Calculated properties

monoclinic hafnium oxide, W replacing Hf next to Sc replacing Hf, -1 charge state, S = 1, near-C1 symmetry / r2SCAN on HSE06 geometries / total net spin on hafnium atoms 0.08 electrons / total net spin on oxygen atoms 0.45 electrons / total net spin on scandium atoms 0.00 electrons / total net spin on tungsten atoms 1.47 electrons